Simulation summary

crystal, system, method, remark, result
polar Pca2₁ phase of ZrO2 with 6.25 cat.% Te, "σ = 0, single SQS configuration, Zr30Te2O64", HSE06 on r²SCAN+rVV10 geometries, not checked against measurements, theoretical band gap (counting any defect levels) 4.43 eV
a-InGaO (In:Ga = 1:5), "Ga atom (bonded to 4 O at 1.82 to 1.89 Å), melt-quench model no. 1, without defects", r2SCAN, such values missed their lab check; a learned potential made the glass, gallium-71 quadrupolar coupling C_Q -15.1 MHz; asymmetry parameter η of the electric field gradient tensor 0.89
conversion of adsorbed CHC and adsorbed oxygen into adsorbed C2 and adsorbed OH on Rh(211), -, r²SCAN+rVV10//rev-vdW-DF2, not checked against measurements; the slab's lower magnetic state isn't used, reaction energy with each species adsorbed separately 0.19 eV
low-density a-InGaZnO4 (ρ = 5.24 g/cm³), "In atom (bonded to 4 O and 1 H; to 5 O without the defect; 1.90 Å from the defect) at an O vacancy holding one H (charge +1; as H on metal; the missing O was bonded to 2 In and 1 Ga; nearest metals In at 2.0 Å, Ga at 2.0 Å, In at 2.1 Å, Ga at 3.0 Å and In at 3.5 Å)", r2SCAN, "such values missed their lab check, which had only other elements; a learned potential made the glass", ¹¹⁵In quadrupolar coupling constant C_Q 284 MHz; asymmetry parameter η of the electric field gradient tensor 0.28